harmonic transition-state theory on r²SCAN+rVV10//rev-vdW-DF2 gives the reaction cyclo[C(C(CH2)2)CH(O)CHC(CH)CHCH]* + O* → cyclo[C(C(CH2)2)CH(O)CHC(C)CHCH]* + OH* on Ru(0001) (remark: the same calculation in rev-vdW-DF2 missed its lab check on barriers) a common logarithm of the rate constant of the forward reaction in s⁻¹ per site, at 200 °C and unit coverages of -2.1, a common logarithm of the rate constant of the forward reaction in s⁻¹ per site, at 300 °C and unit coverages of 0.6, a common logarithm of the rate constant of the forward reaction in s⁻¹ per site, at 400 °C and unit coverages of 2.5 and a log₁₀(k_−1/s⁻¹), reverse step, per site with θ = 1 for each reacting adsorbate, T = 300 °C of 4.7. harmonic transition-state theory on r²SCAN+rVV10//rev-vdW-DF2 gives the reaction chain-C6* → 2 CCC* on Al/Co-terminated CoAl(110) (chain-C6: a chain of bare carbon atoms) (remark: the same calculation in rev-vdW-DF2 missed its lab check on barriers; the energy of spin polarization is rev-vdW-DF2's; the slab's lower magnetic state isn't used) a 200 °C forward rate constant, log10(k/s⁻¹) of -4.2, a 300 °C forward rate constant, log10(k/s⁻¹) of -1.4 and a 400 °C forward rate constant, log10(k/s⁻¹) of 0.5. harmonic transition-state theory on optB88-vdW//rev-vdW-DF2 predicts that the reaction Ta(HF)N* → TaN* + HF* on N-terminated ε-TaN(10-11) (remark: the same calculation in rev-vdW-DF2 missed its lab check on barriers; a reactant or product has no intact minimum) has a 200 °C forward rate constant, log10(k/s⁻¹) of 9.4, a 300 °C forward rate constant, log10(k/s⁻¹) of 10.1 and a 400 °C forward rate constant, log10(k/s⁻¹) of 10.6. harmonic transition-state theory on optB88-vdW//rev-vdW-DF2 gives the dissociation of adsorbed CH3NC(CH3)NCH into adsorbed CH3NC(CH3)NC and H on Ir(111) (remark: the same calculation in rev-vdW-DF2 missed its lab check on barriers) a 200 °C forward rate constant, log10(k/s⁻¹) of 5.0, a 300 °C forward rate constant, log10(k/s⁻¹) of 6.4, a 400 °C forward rate constant, log10(k/s⁻¹) of 7.4 and a log₁₀(k_−1/s⁻¹), reverse step, per site with θ = 1 for each reacting adsorbate, T = 300 °C of 4.4. harmonic transition-state theory on r²SCAN+rVV10//rev-vdW-DF2 gives CH3O* → CH3* + O* on the Si-terminated (10-11) surface of hexagonal MoSi2 (remark: the same calculation in rev-vdW-DF2 missed its lab check on barriers) a 200 °C forward rate constant, log10(k/s⁻¹) of -5.2, a 300 °C forward rate constant, log10(k/s⁻¹) of -1.9, a 400 °C forward rate constant, log10(k/s⁻¹) of 0.4 and a log₁₀(k_−1/s⁻¹), reverse step, per site with θ = 1 for each reacting adsorbate, T = 300 °C of -10.7. harmonic transition-state theory on optB88-vdW//rev-vdW-DF2 predicts that the surface reaction CH3CC_ads → CH2CC_ads + H_ads on CoSi(100), Co/Si termination (remark: the same calculation in rev-vdW-DF2 missed its lab check on barriers) has a 200 °C forward rate constant, log10(k/s⁻¹) of 1.7, a 300 °C forward rate constant, log10(k/s⁻¹) of 3.5, a 400 °C forward rate constant, log10(k/s⁻¹) of 4.8 and a log₁₀(k_−1/s⁻¹), reverse step, per site with θ = 1 for each reacting adsorbate, T = 300 °C of 9.1. harmonic transition-state theory on RPBE//rev-vdW-DF2 gives N(CH3)3 transfer from adsorbed Al(N(CH3)3) to the W(110) surface leaving a bare Al adatom (remark: the barrier may be too low, as DFT didn't follow the whole path) a 200 °C forward rate constant, log10(k/s⁻¹) of 1.5, a 300 °C forward rate constant, log10(k/s⁻¹) of 3.6, a 400 °C forward rate constant, log10(k/s⁻¹) of 5.0 and a log₁₀(k_−1/s⁻¹), reverse step, per site with θ = 1 for each reacting adsorbate, T = 300 °C of 10.7. harmonic transition-state theory on optB88-vdW//rev-vdW-DF2 gives the reaction of adsorbed Mo(OH)N with adsorbed H to produce adsorbed MoN and H2O on the Mo/N-terminated (001) surface of β-Mo2N (remark: the same calculation in rev-vdW-DF2 missed its lab check on barriers; the program warned about an electronic state; the saddle is only one stage's, and another may be higher; DFT didn't follow the whole path) a common logarithm of the rate constant of the forward reaction in s⁻¹ per site, at 200 °C and unit coverages of -11.3, a common logarithm of the rate constant of the forward reaction in s⁻¹ per site, at 300 °C and unit coverages of -6.9, a common logarithm of the rate constant of the forward reaction in s⁻¹ per site, at 400 °C and unit coverages of -3.9 and a log₁₀(k_−1/s⁻¹), reverse step, per site with θ = 1 for each reacting adsorbate, T = 300 °C of 7.5. harmonic transition-state theory on optB88-vdW//rev-vdW-DF2 predicts that the reaction Pt(MeCp)(CH3)* → Pt(MeCp)* + CH3* on Pt(111) (remark: the same calculation in rev-vdW-DF2 missed its lab check on barriers) has a 200 °C forward rate constant, log10(k/s⁻¹) of 6.4, a 300 °C forward rate constant, log10(k/s⁻¹) of 7.5, a 400 °C forward rate constant, log10(k/s⁻¹) of 8.3 and a log₁₀(k_−1/s⁻¹), reverse step, per site with θ = 1 for each reacting adsorbate, T = 300 °C of 4.8. harmonic transition-state theory on optB88-vdW//rev-vdW-DF2 predicts that the dissociation of adsorbed BF2 into adsorbed BF and F on Mo(111) (remark: the same calculation in rev-vdW-DF2 missed its lab check on barriers) has a 200 °C forward rate constant, log10(k/s⁻¹) of 8.0, a 300 °C forward rate constant, log10(k/s⁻¹) of 8.9, a 400 °C forward rate constant, log10(k/s⁻¹) of 9.5 and a log₁₀(k_−1/s⁻¹), reverse step, per site with θ = 1 for each reacting adsorbate, T = 300 °C of 4.5. harmonic transition-state theory on r²SCAN+rVV10//rev-vdW-DF2 predicts that Al(N(CH3)2)2I(ad) → Al(N(CH3)2)I(ad) + N(CH3)2(ad) on Al3Sc(111) (Al/Sc-terminated) (remark: the same calculation in rev-vdW-DF2 missed its lab check on barriers) has a 200 °C forward rate constant, log10(k/s⁻¹) of 6.3, a 300 °C forward rate constant, log10(k/s⁻¹) of 7.5, a 400 °C forward rate constant, log10(k/s⁻¹) of 8.4, a log₁₀(k_−1/s⁻¹), reverse step, per site with θ = 1 for each reacting adsorbate, T = 300 °C of 7.2 and a log10 of the fraction of gas-phase collisions with the surface that lead to reaction at 300 °C of 0.0. harmonic transition-state theory on RPBE//rev-vdW-DF2 gives the step in which adsorbed RuCl4 and adsorbed AlCl2 react to give adsorbed AlCl3 and adsorbed RuCl3 on Al-terminated RuAl(100) (remark: the saddle is only one stage's, and another may be higher; DFT didn't follow the whole path) a common logarithm of the rate constant of the forward reaction in s⁻¹ per site, at 200 °C and unit coverages of 6.6, a common logarithm of the rate constant of the forward reaction in s⁻¹ per site, at 300 °C and unit coverages of 7.6 and a common logarithm of the rate constant of the forward reaction in s⁻¹ per site, at 400 °C and unit coverages of 8.2.